Computed values

## a-SiO2 with an OH site density of 4.1 sites/nm², reaction O-H* + Ru(EtCp)2 → O-Ru(EtCp)* + EtCpH (Ru(EtCp)2 = bis(ethylcyclopentadienyl)ruthenium) at a full inhibitor layer of benzoic acid (bound by PhCOOH + OH* → C7H5O2* + H2O; 3.4 per nm²), less one molecule per cell,, slab cell with a surface area of 1.45 nm²
r²SCAN+rVV10 results
remark: one patch of a glass that a learned potential made; the slab has a lower form
partial charge of the reacting O atom at the transition state from Bader analysis: -1.44 e
partial charge of the reacting H atom at the transition state from Bader analysis: 0.43 e
partial charge of the reacting Ru atom at the transition state from Bader analysis: 0.81 e
partial charge of the reacting C atom at the transition state from Bader analysis: -0.18 e

## amorphous HfO2 with 6.7 OH per nm², reaction O-[C3H9Si]* + HfI4 → O-HfI3* + [C3H9Si]I at a full inhibitor layer of (dimethylamino)trimethylsilane (bound by SiMe3(NMe2) + H* → SiC3H9* + C2H7N; 2.5 per nm²), 1.19 nm² cell
r²SCAN+rVV10 results
remark: one patch of a glass that a learned potential made
partial charge of the reacting O atom at the transition state from Bader analysis: -1.38 e
partial charge of the reacting Si atom at the transition state from Bader analysis: 2.76 e
partial charge of the reacting Hf atom at the transition state from Bader analysis: 2.20 e
partial charge of the reacting I atom at the transition state from Bader analysis: -0.50 e